{"compound": "CaGa", "space_group": "Cmcm", "system": "Sn substituting for Ga, 8.33% Sn", "method": "GGA-PBEsol", "lattice constant a [Å]": 4.054, "lattice constant b [Å]": 11.45, "lattice constant c [Å]": 4.363, "mean distance from the doped site to its 2 nearest neighbours [Å]": 2.793, "change in volume per atom [%]": 2.079}
{"compound": "Hf₂ZrS₃Se₃", "space_group": "P3m1", "system": "Cl(S) (site 3 of 3), 1 in 12", "method": "rev-vdW-DF2", "lattice constant a [Å]": 3.682, "lattice constant c [Å]": 18.03, "mean distance from the doped site to its 3 nearest neighbours [Å]": 2.677, "change in volume per atom [%]": -0.122}
{"compound": "ordered Hf₀.₅Zr₀.₅N", "space_group": "P6̄m2", "system": "C(N) (next to 6 Hf), 16.7% C", "method": "GGA-PBE", "lattice constant a [Å]": 3.187, "lattice constant c [Å]": 16.46, "mean distance from the doped site to its 6 nearest neighbours [Å]": 2.272, "change in volume per atom [%]": 1.362}
{"compound": "LaYScAlO₆", "space_group": "R3", "method": "GGA-PBE", "lattice constant a [Å]": 5.563, "lattice constant c [Å]": 13.48}